DFT results

Crystal, Symmetry, Theory, Result
hexagonal CePd2Al3, "P6/mmm, hexagonal", DFT (r2SCAN), resistivity times mean free path along worst axis 15.8 ×10⁻¹⁶ Ω m²
Sr2ZnReO6, I4/m, DFT (r2SCAN), resistivity times mean free path along worst axis 91.0 ×10⁻¹⁶ Ω m²; spin polarisation of current 100 %